Compound	System	Theory	Remark	Initial-state ΔBE(In 1s) vs. the In mean in the defect-free film [eV]	Initial-state indium 1s core-electron binding energy minus that of the same atom without the defect [eV]
amorphous InGaZnO4 with a low mass density of 4.75 g cm⁻³	In atom (bonded to 5 O; 2.91 Å from the defect) at interstitial H (charge -1; as H on metal; nearest metals Ga at 1.6 Å, In at 2.9 Å, Zn at 2.9 Å, In at 3.1 Å and Zn at 3.1 Å)	r2SCAN meta-GGA	not checked against measurements; a learned potential made the glass; the structure isn't a minimum in HSE06; usually not the lowest form at this charge; includes a lasting rearrangement of the glass; without the cell's charged background, about 0.2 eV higher per unit of positive charge; with the core hole its sign may differ	-0.40	-0.31